| compound | method | result |
|---|---|---|
| TiC/HfO2 (1.2 nm)/SiO2 (0.5 nm) with 3 C in the oxygen plane and 4 Hf in the contact plane | LDA | threshold voltage 0.577 V; channel charge 2.49 10¹²/cm²; effective work function 4.76 eV; work of separation 9.29 J/m² |
| TiN gate on 2.4-nm-thick HfO2 and 0.7-nm-thick SiO2 with 3 oxygen-plane and 4 contact-plane vacancies, a capping plane containing 1 Al and 2 Zr, and a second plane containing 2 O | drift-diffusion with the PBEsol/HSE06 barrier | threshold voltage -0.160 V |